Calculations on the W/o-Hf0.5Zr0.5O2/W stack in short circuit ((001)-oriented Pca2_1 film, (110)-oriented metal) (8 cation planes thick, ordered alloy, bcc W strained to fit the film, abrupt single-domain model, polarization relative to cubic fluorite, Ru replacing the metal in the top electrode's first plane, P pointing away from the top interface) with PBEsol on r2SCAN+rVV10 geometries (remark: the same calculation in HSE06 missed its lab check) yield an E_C − E_F at the interface that the polarisation points away from of 1.68 eV, an electron Schottky barrier height with polarization pointing toward the interface of 1.75 eV, a hole barrier Φ_h at the interface with negative bound polarization charge of 2.35 eV and a hole injection barrier at the electrode to which the polarization points of 2.28 eV.

With LDA on r2SCAN+rVV10 geometries, we obtain for the short-circuited Pt/BaTiO3/Pt heterostructure (tetragonal P4mm film, all layers (001)-oriented) (17 cation planes thick, ending in TiO2, fcc Pt strained to fit the film, abrupt single-domain model, with Al in place of all the outermost cations at its top interface, polarized toward the top interface, reached by spontaneous reversal from the opposite polarity) (remark: the same calculation in HSE06 missed its lab check; carriers spilled into the film in r2SCAN+rVV10, so barriers and fields reflect a pinned band edge, not the interface) an E_C − E_F at the interface that the polarisation points away from of 0.21 eV, an electron Schottky barrier height with polarization pointing toward the interface of -0.21 eV, a hole barrier Φ_h at the interface with negative bound polarization charge of 1.56 eV and a hole injection barrier at the electrode to which the polarization points of 1.98 eV.

Calculations on a shorted capacitor of polar (Pca21) HfO2 (001) between Ti-ended TiN(111) electrodes (8 cation planes thick, rock-salt TiN strained to fit the film, abrupt single-domain model, polarization counted from cubic fluorite, with 1 O added for each outermost cation at its top interface, polarized toward the top interface) with PBEsol with a finer k-mesh on r2SCAN+rVV10 geometries (remark: the same calculation in HSE06 missed its lab check) yield an E_C − E_F at the interface that the polarisation points away from of 0.93 eV, an electron Schottky barrier height with polarization pointing toward the interface of 0.73 eV, a hole barrier Φ_h at the interface with negative bound polarization charge of 3.45 eV and a hole injection barrier at the electrode to which the polarization points of 3.65 eV.

With PBEsol on r2SCAN+rVV10 geometries, we obtain for a shorted capacitor of wurtzite Al0.67Sc0.33N (0001) on Mo(110) and under Ru(0001) (8 cation planes thick, ordered alloy with zigzag chains of the rarer cation, bcc Mo and hcp Ru strained to fit the film, abrupt single-domain model, polarized away from the top interface) (remark: the same calculation in HSE06 missed its lab check) an E_C − E_F at the interface that the polarisation points away from of 1.27 eV, an electron Schottky barrier height with polarization pointing toward the interface of 1.10 eV, a hole barrier Φ_h at the interface with negative bound polarization charge of 1.50 eV and a hole injection barrier at the electrode to which the polarization points of 1.68 eV.

With HSE06 band edges on the r2SCAN+rVV10 line-up, we obtain for the Ru/o-ZrO2/Ru stack in short circuit ((111)-oriented Pca2_1 film, (0001)-oriented metal) (6 cation planes thick, hcp Ru strained to fit the film, abrupt single-domain model, polarization counted from cubic fluorite, with 1/2 O added for each outermost cation at its top interface, polarized toward the top interface) (remark: this method missed its lab check) an E_C − E_F at the interface that the polarisation points away from of 2.10 eV, an electron Schottky barrier height with polarization pointing toward the interface of 2.63 eV, a hole barrier Φ_h at the interface with negative bound polarization charge of 3.44 eV and a hole injection barrier at the electrode to which the polarization points of 2.91 eV.

With PBEsol with a finer k-mesh on r2SCAN+rVV10 geometries, we obtain for a Pca2_1 Hf0.5Zr0.5O2(111) ferroelectric capacitor with Rh(111) electrodes under short-circuit boundary conditions (6 cation planes thick, ordered alloy, fcc Rh strained to fit the film, abrupt single-domain model, polarization counted from cubic fluorite, with 1/2 O removed for each outermost cation at its top interface, polarized away from the top interface) (remark: the same calculation in HSE06 missed its lab check) an E_C − E_F at the interface that the polarisation points away from of 1.53 eV, an electron Schottky barrier height with polarization pointing toward the interface of 1.84 eV, a hole barrier Φ_h at the interface with negative bound polarization charge of 2.47 eV and a hole injection barrier at the electrode to which the polarization points of 2.17 eV.

Calculations on a shorted capacitor of polar (Pca21) Hf0.5Zr0.5O2 (001) between Ti-ended TiN(111) electrodes (8 cation planes thick, ordered alloy, rock-salt TiN strained to fit the film, abrupt single-domain model, polarization counted from cubic fluorite, with 1/2 O removed and 1/2 N added for each outermost cation at its top interface, polarized away from the top interface) with RPBE on r2SCAN+rVV10 geometries (remark: the same calculation in HSE06 missed its lab check; the film became distorted at an interface) yield an E_C − E_F at the interface that the polarisation points away from of 1.01 eV, an electron Schottky barrier height with polarization pointing toward the interface of 0.34 eV, a hole barrier Φ_h at the interface with negative bound polarization charge of 3.11 eV and a hole injection barrier at the electrode to which the polarization points of 3.78 eV.

Calculations on a Pca2_1 HfO2(111) ferroelectric capacitor with V(111) electrodes under short-circuit boundary conditions (6-cation-plane slab, vanadium in the bcc structure strained in plane to fit the ferroelectric, abrupt interfaces, no domain walls, polarization taken relative to the cubic CaF2-type phase) with LDA on r2SCAN+rVV10 geometries (remark: the same calculation in HSE06 missed its lab check; an electrode reconstructed) yield an E_C − E_F at the interface that the polarisation points away from of 1.02 eV, an electron Schottky barrier height with polarization pointing toward the interface of 1.16 eV, a hole barrier Φ_h at the interface with negative bound polarization charge of 3.26 eV and a hole injection barrier at the electrode to which the polarization points of 3.11 eV.

Calculations on a shorted capacitor of tetragonal (P4mm) BaTiO3 (001) between Ni-ended NiAl(001) electrodes (17 cation planes thick, ending in BaO, CsCl-type NiAl strained to fit the film, abrupt single-domain model) with self-consistent HSE06 on r2SCAN+rVV10 geometries (remark: the same calculation in HSE06 missed its lab check; a hybrid is unreliable in the metal) yield an E_C − E_F at the interface that the polarisation points away from of 1.20 eV, an electron Schottky barrier height with polarization pointing toward the interface of 0.90 eV, a hole barrier Φ_h at the interface with negative bound polarization charge of 2.13 eV and a hole injection barrier at the electrode to which the polarization points of 2.43 eV.

Calculations on a short-circuited Pt(111)/wurtzite Al0.67Sc0.33N(0001)/Pt(111) capacitor (8 cation planes thick, ordered alloy with zigzag chains of the rarer cation, fcc Pt strained to fit the film, single domain, with 1/3 F added for each outermost cation at its top interface, polarized toward the top interface) with PBEsol on r2SCAN+rVV10 geometries (remark: the same calculation in HSE06 missed its lab check) yield an E_C − E_F at the interface that the polarisation points away from of 1.43 eV, an electron Schottky barrier height with polarization pointing toward the interface of 0.71 eV, a hole barrier Φ_h at the interface with negative bound polarization charge of 1.16 eV and a hole injection barrier at the electrode to which the polarization points of 1.88 eV.

Calculations on the Ru/o-HfO2/Ru stack in short circuit ((111)-oriented Pca2_1 film, (0001)-oriented metal) (10 cation monolayers, misfit taken up by straining the hcp Ru, atomically abrupt interfaces, no domain walls, polarization referred to the cubic fluorite structure) with HSE06 band edges on the r2SCAN+rVV10 line-up (remark: this method missed its lab check) yield an E_C − E_F at the interface that the polarisation points away from of 2.48 eV, an electron Schottky barrier height with polarization pointing toward the interface of 2.79 eV, a hole barrier Φ_h at the interface with negative bound polarization charge of 3.63 eV and a hole injection barrier at the electrode to which the polarization points of 3.33 eV.

Calculations on a shorted capacitor of wurtzite Al0.67Sc0.33N (0001) between Ti-ended TiN(111) electrodes (8 cation planes thick, ordered alloy with zigzag chains of the rarer cation, rock-salt TiN strained to fit the film, abrupt single-domain model, with Ru in place of the metal of the electrode's first plane at its top interface, polarized toward the top interface) with TASK on r2SCAN+rVV10 geometries (remark: the same calculation in HSE06 missed its lab check; the electrode is strained by up to 5.6%) yield an E_C − E_F at the interface that the polarisation points away from of 0.90 eV, an electron Schottky barrier height with polarization pointing toward the interface of 2.16 eV, a hole barrier Φ_h at the interface with negative bound polarization charge of 3.09 eV and a hole injection barrier at the electrode to which the polarization points of 1.83 eV.

With LDA on r2SCAN+rVV10 geometries, we obtain for the Ru/o-Hf0.5Zr0.5O2/Ru stack in short circuit ((111)-oriented Pca2_1 film, (0001)-oriented metal) (6 cation planes thick, ordered alloy, hcp Ru strained to fit the film, abrupt single-domain model, polarization counted from cubic fluorite, with Mg in place of all the outermost cations and 1 O removed for each outermost cation at its top interface, polarized toward the top interface) (remark: the same calculation in HSE06 missed its lab check) an E_C − E_F at the interface that the polarisation points away from of 1.41 eV, an electron Schottky barrier height with polarization pointing toward the interface of 1.91 eV, a hole barrier Φ_h at the interface with negative bound polarization charge of 2.48 eV and a hole injection barrier at the electrode to which the polarization points of 1.97 eV.

With PBEsol on r2SCAN+rVV10 geometries, we obtain for a short-circuited Ni(111)/wurtzite Al0.86Sc0.14N(0001)/Ni(111) capacitor (thickness 8 cation planes, cation-ordered alloy (zigzag chains of the less abundant cation), fcc-Ni strained in plane to the ferroelectric, atomically sharp interfaces, monodomain) (remark: the same calculation in HSE06 missed its lab check) an E_C − E_F at the interface that the polarisation points away from of 1.73 eV, an electron Schottky barrier height with polarization pointing toward the interface of 1.98 eV, a hole barrier Φ_h at the interface with negative bound polarization charge of 1.68 eV and a hole injection barrier at the electrode to which the polarization points of 1.43 eV.

With RPBE on r2SCAN+rVV10 geometries, we obtain for a short-circuited W(110)/wurtzite Al0.67Sc0.33N(0001)/W(110) capacitor (8 cation planes thick, ordered alloy with zigzag chains of the rarer cation, bcc W strained to fit the film, abrupt single-domain model, with 2/3 N added for each outermost cation at its top interface, polarized toward the top interface) (remark: the same calculation in HSE06 missed its lab check) an E_C − E_F at the interface that the polarisation points away from of 0.79 eV, an electron Schottky barrier height with polarization pointing toward the interface of 1.81 eV, a hole barrier Φ_h at the interface with negative bound polarization charge of 2.22 eV and a hole injection barrier at the electrode to which the polarization points of 1.20 eV.

Calculations on a short-circuited Pt(111)/wurtzite AlN(0001)/Pt(111) capacitor (8 cation planes thick, fcc Pt strained to fit the film, abrupt single-domain model, with 1 N added for each outermost cation at its top interface, polarized toward the top interface) with TASK on r2SCAN+rVV10 geometries (remark: the same calculation in HSE06 missed its lab check; an electrode reconstructed) yield an E_C − E_F at the interface that the polarisation points away from of 4.33 eV, an electron Schottky barrier height with polarization pointing toward the interface of 3.11 eV, a hole barrier Φ_h at the interface with negative bound polarization charge of 1.65 eV and a hole injection barrier at the electrode to which the polarization points of 2.86 eV.

Calculations on a short-circuited Ir(111)/wurtzite Ga0.67Sc0.33N(0001)/Ir(111) capacitor (thickness 8 cation planes, cation-ordered alloy (zigzag chains of the less abundant cation), fcc-Ir strained in plane to the ferroelectric, atomically sharp interfaces, monodomain) with RPBE on r2SCAN+rVV10 geometries (remark: the same calculation in HSE06 missed its lab check) yield an E_C − E_F at the interface that the polarisation points away from of 1.59 eV, an electron Schottky barrier height with polarization pointing toward the interface of 2.06 eV, a hole barrier Φ_h at the interface with negative bound polarization charge of 1.60 eV and a hole injection barrier at the electrode to which the polarization points of 1.13 eV.

With PBEsol with a finer k-mesh on r2SCAN+rVV10 geometries, we obtain for a shorted capacitor of polar (Pca21) Hf0.5Zr0.5O2 (001) on Ti-ended TiN(111) and under Pd(111) (8 cation planes thick, ordered alloy, rock-salt TiN and fcc Pd strained to fit the film, abrupt single-domain model, polarization counted from cubic fluorite, polarized away from the top interface) (remark: the same calculation in HSE06 missed its lab check; the top electrode is strained by up to 5.4%; the film became distorted at an interface) an E_C − E_F at the interface that the polarisation points away from of 1.87 eV, an electron Schottky barrier height with polarization pointing toward the interface of 0.33 eV, a hole barrier Φ_h at the interface with negative bound polarization charge of 2.11 eV and a hole injection barrier at the electrode to which the polarization points of 3.65 eV.

Calculations on a shorted capacitor of tetragonal (P4mm) PbZr0.5Ti0.5O3 (001) between TiC(001) electrodes (16 cation planes thick, ending in (Zr,Ti)O2 below and PbO above, ordered alloy, rock-salt TiC strained to fit the film, abrupt single-domain model, polarized toward the top interface) with LDA on r2SCAN+rVV10 geometries (remark: the same calculation in HSE06 missed its lab check; the electrode is strained by up to 7.7%; carriers spilled into the film in r2SCAN+rVV10, so barriers and fields reflect a pinned band edge, not the interface) yield an E_C − E_F at the interface that the polarisation points away from of 0.73 eV, an electron Schottky barrier height with polarization pointing toward the interface of -0.21 eV, a hole barrier Φ_h at the interface with negative bound polarization charge of 1.62 eV and a hole injection barrier at the electrode to which the polarization points of 2.57 eV.

With PBEsol on r2SCAN+rVV10 geometries, we obtain for a shorted parallel-plate capacitor made of (0001)-oriented WZ Zn0.67Mg0.33O and (111)-oriented, carbon-terminated TiC electrodes (8 cation planes across the film, ordered cation sublattice with zigzag chains of the minority species, film's in-plane lattice imposed on NaCl-type TiC, no domain walls) (remark: the same calculation in HSE06 missed its lab check; the electrode is strained by up to 6.1%; an electrode reconstructed; an interface reacted; a band edge may be pinned at the Fermi level) an E_C − E_F at the interface that the polarisation points away from of 1.13 eV, an electron Schottky barrier height with polarization pointing toward the interface of 0.05 eV, a hole barrier Φ_h at the interface with negative bound polarization charge of 0.52 eV and a hole injection barrier at the electrode to which the polarization points of 1.60 eV.

Calculations on a shorted capacitor of wurtzite Al0.67Sc0.33N (0001) on Mo(110) and under W(110) (8 cation planes thick, ordered alloy with zigzag chains of the rarer cation, bcc Mo and bcc W strained to fit the film, abrupt single-domain model, polarized away from the top interface) with PBEsol with a finer k-mesh on r2SCAN+rVV10 geometries (remark: the same calculation in HSE06 missed its lab check) yield an E_C − E_F at the interface that the polarisation points away from of 0.74 eV, an electron Schottky barrier height with polarization pointing toward the interface of 1.16 eV, a hole barrier Φ_h at the interface with negative bound polarization charge of 2.11 eV and a hole injection barrier at the electrode to which the polarization points of 1.69 eV.

Calculations on a tetragonal P4mm PbZr0.5Ti0.5O3(001) slab between two Rh-terminated RhAl(001) contacts held at the same potential (17 cation planes thick, ending in (Zr,Ti)O2, ordered alloy, CsCl-type RhAl strained to fit the film, abrupt single-domain model) with PBEsol on r2SCAN+rVV10 geometries (remark: the same calculation in HSE06 missed its lab check; the electrode is strained by up to 5.2%; carriers spilled into the film in r2SCAN+rVV10, so barriers and fields reflect a pinned band edge, not the interface) yield an E_C − E_F at the interface that the polarisation points away from of 1.14 eV, an electron Schottky barrier height with polarization pointing toward the interface of -0.18 eV, a hole barrier Φ_h at the interface with negative bound polarization charge of 1.28 eV and a hole injection barrier at the electrode to which the polarization points of 2.60 eV.

With PBEsol on r2SCAN+rVV10 geometries, we obtain for a short-circuited Cu(111)/wurtzite Ga0.67Sc0.33N(0001)/Cu(111) capacitor (thickness 8 cation planes, cation-ordered alloy (zigzag chains of the less abundant cation), fcc-Cu strained in plane to the ferroelectric, atomically sharp interfaces, monodomain) (remark: the same calculation in HSE06 missed its lab check) an E_C − E_F at the interface that the polarisation points away from of 1.55 eV, an electron Schottky barrier height with polarization pointing toward the interface of 1.56 eV, a hole barrier Φ_h at the interface with negative bound polarization charge of 1.49 eV and a hole injection barrier at the electrode to which the polarization points of 1.48 eV.

Calculations on a shorted capacitor of wurtzite Al0.67Sc0.33N (0001) between VN(001) electrodes (8 cation planes thick, ordered alloy with zigzag chains of the rarer cation, rock-salt VN strained to fit the film, abrupt single-domain model) with PBEsol with a finer k-mesh on r2SCAN+rVV10 geometries (remark: the same calculation in HSE06 missed its lab check; sensitive to spin) yield an E_C − E_F at the interface that the polarisation points away from of 1.15 eV, an electron Schottky barrier height with polarization pointing toward the interface of 0.47 eV, a hole barrier Φ_h at the interface with negative bound polarization charge of 1.38 eV and a hole injection barrier at the electrode to which the polarization points of 2.06 eV.